First-principles data

formula  space group  case  method  result
Sb2Se3 (antimony(III) selenide)  Pnma, No. 62  uniaxial strain ∥ [010]: +2%  PET-MAD-S 1.6+D3(BJ) (machine-learned potential)  strain energy Es 1.829 meV per atom; uniaxial stress σ (positive in tension) 1.045 GPa
AlBN2  P-4m2, No. 115  under biaxial strain of -1.2% in the (001) plane  PET-OMat-S+D3(BJ) (machine-learned potential)  strain energy Es 3.700 meV per atom; mean in-plane stress (negative in compression) -6.276 GPa
Ag2Cu3NiSn2  Pm  +3% biaxial strain in the (100) plane, other dimensions held  PET-OMat-S (machine-learned potential)  strain energy Es 17.05 meV per atom; mean in-plane stress (negative in compression) 5.272 GPa
tetragonal zirconium oxysulfide  P4/nmm, No. 129  uniaxial strain ∥ [110]: -2%  DFT-PBE  strain energy Es 4.488 meV per atom; uniaxial stress σ (positive in tension) -5.271 GPa
Pb2SnSeTe2  Imm2, No. 44  under biaxial strain of -0.8% in the (010) plane  DFT-PBEsol  strain energy Es 1.755 meV per atom; mean in-plane stress (negative in compression) -1.142 GPa
ordered Sn0.25Si0.25Ge0.5  P3m1, No. 156  uniaxial strain ∥ [11-20]: +2.4%  DFT-r2SCAN  strain energy Es 4.915 meV per atom; uniaxial stress σ (positive in tension) 2.570 GPa
In2Ga2As3P  P3m1, No. 156  +3% biaxial strain in (10-10), no Poisson relaxation  DFT-PBEsol  strain energy Es 19.12 meV per atom; mean in-plane stress (negative in compression) 4.000 GPa
AgTe2Se  I4/mmm, No. 139  -4.5% uniaxial deformation along [001], cell otherwise fixed  SevenNet-l3i5 (machine-learned potential)  strain energy Es 18.72 meV per atom; uniaxial stress σ (positive in tension) -5.301 GPa
Ti3NbCo8  R3m, No. 160  under biaxial strain of +3% in the (11-20) plane  DFT-PBEsol  strain energy Es 26.79 meV per atom; mean in-plane stress (negative in compression) 11.99 GPa
SiO2 (silicon dioxide)  Imma, No. 74  under biaxial strain of +0.8% in the (100) plane  non-SCC DFTB (tight binding)  strain energy Es 1.310 meV per atom; mean in-plane stress (negative in compression) 1.490 GPa
Sc2InN3  P-3m1, No. 164  under biaxial strain of -1.2% in the (0001) plane  PET-MAD-S 1.6 (machine-learned potential)  strain energy Es 4.953 meV per atom; mean in-plane stress (negative in compression) -5.780 GPa
BaCuB2O5  C2, No. 5  under biaxial strain of +1.5% in the (001) plane  PET-OMat-S (machine-learned potential)  strain energy Es 2.132 meV per atom; mean in-plane stress (negative in compression) 1.678 GPa
ordered AlP0.5As0.5  P3m1, No. 156  [0001]–[1-100] shear strain: +2.4%  GFN1-xTB (tight binding)  strain energy Es 1.011 meV per atom; shear component of the stress tensor 0.628 GPa
InB2AlP4  Amm2, No. 38  +2% uniaxial deformation along [001], cell otherwise fixed  PET-MAD-S 1.6+D3(BJ) (machine-learned potential)  strain energy Es 4.622 meV per atom; uniaxial stress σ (positive in tension) 4.413 GPa
Al2ScN3  P3m1, No. 156  uniaxial strain ∥ [1-100]: +4.5%  DFT-PBEsol  strain energy Es 15.54 meV per atom; uniaxial stress σ (positive in tension) 9.442 GPa
Sr2TiVO6  P4/mmm, No. 123  [100]–[001] shear strain: +0.75%  PET-OMat-S (machine-learned potential)  strain energy Es 0.217 meV per atom; shear component of the stress tensor 0.760 GPa